Simulation summary

Ac3Ge2C12 (P-3m1)
functional: r²SCAN+rVV10
net magnetic moment μ: 0.00 Bohr magnetons per atom

F₈H₂KY₃ (F4̄3m)
functional: DFT-HSE06
net magnetic moment μ: 0.00 Bohr magnetons per atom